Computed values

- amorphous SiO2 with 4.1 Si-CH3 per nm², etch step (*O)3Si(CH3) + H2O(g) → (*O)2Si(CH3)(OH) + *OH (H2O breaking the Si-O back bond), at the Si that starts bonded to O at 1.62, O at 1.64, O at 1.67 and C at 1.85 Å, whose 1.62 Å bond breaks, 1.45 nm² cell: HSE06-D3(BJ)//r²SCAN+rVV10 with a ωB97M-V cluster correction (remark: not checked against measurements; may include the release of crowding strain; one patch of a glass that a learned potential made; one site of one small amorphous model) reaction energy from separated reactants to product 0.34 eV
- gas-phase reaction ZrEt(NMe2)3 → ZrH(NMe2)3 + C2H4: r²SCAN-D4//PBE0-D3(BJ) (remark: not checked against measurements) ΔH_298K for the reaction 120.1 kJ/mol
- bare RuAl (110) substrate, surface Al atom (bonded to 6 Ru and 2 Al, and to Nb of the adsorbate; 0.3 Å below the adsorbate-free surface's top heavy atom) beside intact adsorbed NbCl5, at a coverage of 1.00/nm²: r²SCAN+rVV10 (remark: at best metastable, as a reacted form is lower) shortest Al–Ru bond length 2.40 Å, longest Al–Ru bond length 2.58 Å, length of the Al–Al bond 2.75 Å, bond length between surface Al and adsorbate Nb 2.62 Å
- bare, unpassivated (-111) surface of the monoclinic polymorph of ZrO2, C atom (bonded to O and Mo; one of 5 alike) of intact adsorbed Mo(CO)6, at a coverage of 0.75/nm²: PBEsol ΔSCF on r²SCAN+rVV10 geometries (remark: its lab check passed, but had no case like this) C 1s core-level binding energy (CLBE, from the surface's pre-adsorption vacuum level, aligned to one measured peak) 291.92 eV
- intermediate minimum on the reaction profile for Si–O scission by the F⁻ anion in the water-solvated SiO2 model cluster Si(OH)3-OSi(OH)3, 1 further explicit water, etchant at 1 mol/L, associative path; at this point: adduct: B3LYP-D4/C-PCM Si-O bond distance (bond to the leaving group) 1.741 Å, length of the new Si-F bond 1.743 Å, angle between the newly formed bond and the leaving-group bond 180 degrees
- AlN(0001) with NH3 on one quarter of the topmost Al atoms and NH2 on all the others, band of the wag of NH2 bonded to Al (mixed with the rock of NH2 bonded to Al; the 2nd highest in wavenumber of 3 such; 2 modes per cell), simulation cell of 1.0 nm²: rev-vdW-DF2 (remark: not checked against measurements; the slab has an unscreened polarization field) absolute IR intensity A per cell (E-field perpendicular to the surface) 0.0 km/mol
- MoO2Cl(ads) → MoO2(ads) + Cl(ads) on the Mo(110) surface: harmonic transition-state theory on optB88-vdW//rev-vdW-DF2 (remark: the same calculation in rev-vdW-DF2 missed its lab check on barriers; the saddle is mainly another motion than the bond's breaking) lg(k_fwd/s⁻¹) at 200 °C 10.2, lg(k_fwd/s⁻¹) at 300 °C 10.6, lg(k_fwd/s⁻¹) at 400 °C 10.9, log₁₀(k_−1/s⁻¹), reverse step, per site with θ = 1 for each reacting adsorbate, T = 300 °C 7.1
- hydroxylated monoclinic HfO2(-111), with 2.3 terminal OH and 2.3 bridging OH per nm², band of the umbrella of CH3 bonded to N (2 modes per cell) at the reacting site after the step O-H* + SiMe2(NMe2)2 → O-SiMe2(NMe2)* + HNMe2, 1.3 nm² cell: r²SCAN+rVV10 (remark: not checked against measurements; the product may have lower forms) absolute IR intensity A per cell (E-field perpendicular to the surface) 0.3 km/mol
- adsorbed NH3 on clean IrO2(110), molecularly adsorbed at 0.83 per nm²: r²SCAN+rVV10 (remark: this method missed its lab check; the thin slab distorts) binding energy to the surface (negative if bound) -2.64 eV
- free pair of neutral tin atoms, in the lowest electronic state located: scalar-relativistic r²SCAN energy difference ΔE between the second-lowest and lowest electronic configurations found at a separation of 0.35 Å 0.21 eV, energy difference ΔE between the second-lowest and lowest electronic configurations found at a separation of 0.4 Å 0.12 eV, energy difference ΔE between the second-lowest and lowest electronic configurations found at a separation of 0.45 Å 0.52 eV, energy difference ΔE between the second-lowest and lowest electronic configurations found at a separation of 0.6 Å 0.59 eV, energy difference ΔE between the second-lowest and lowest electronic configurations found at a separation of 0.7 Å 0.01 eV, energy difference ΔE between the second-lowest and lowest electronic configurations found at a separation of 0.8 Å 0.35 eV
- nickel disilicide (NiSi2) (No. 225), substitutional aluminum on the nickel site: r²SCAN (remark: not checked against measurements) elastic dipole P, with P_ij = P δ_ij (positive for expansion of the host) 13.3 eV
- a-Al2O3 slab with 7.2 surface OH per nm², reaction O-H* + RuO4 → O-RuO3(OH)*, 10 Pa gas pressure, 1.11 nm² cell: transition-state theory on rev-vdW-DF2//r²SCAN+rVV10 (remark: this method missed its lab check on sticking probabilities; includes a surface proton's move; one patch of a glass that a learned potential made; other bonds change too; the slab has a lower form; with estimated vibrations) log10 of the rate constant from the adsorbed state in s⁻¹ at 250 °C 1.1
- antipolar orthorhombic (Pbca) HfO2 with Y on 12.5% of the cation sites and compensating vacancies on 3.12% of the O sites, with the dopants filling adjacent cation planes in turn, normal to the polar phase's a axis, Hf28Y4O62 cell at its equilibrium lattice parameters: r²SCAN+rVV10 (remark: not checked against measurements) total energy difference with respect to the polar Pca2_1 polymorph -9.2 meV per formula unit
- MgO (Fm-3m), Ti on Mg's site, in its lowest form at each charge: r²SCAN (remark: not checked against measurements) V_rel (q = +1, E_F = VBM) 2.3 Å³, relaxation volume in charge state +1 with the Fermi level at the conduction band minimum 12.1 Å³
- [SrCl(H2O)7]⁺ in aqueous solution, SAPR coordination, 2S+1 = 1: ωB97M-V/SMD//B3LYP-D4 with 12 explicit outer waters Σq_IAO(outer H2O) 0.29 e
- reaction Cu(CH3C(O)CHC(CH2)O)(acac)* → Cu(acac)* + CH3C(O)CHC(CH2)O* on Al-terminated θ-CuAl2(001), acac: acetylacetonate: harmonic transition-state theory on optB88-vdW//rev-vdW-DF2 (remark: the same calculation in rev-vdW-DF2 missed its lab check on barriers; the surface itself rearranges) log₁₀(k_−1/s⁻¹), reverse step, per site with θ = 1 for each reacting adsorbate, T = 300 °C 0.7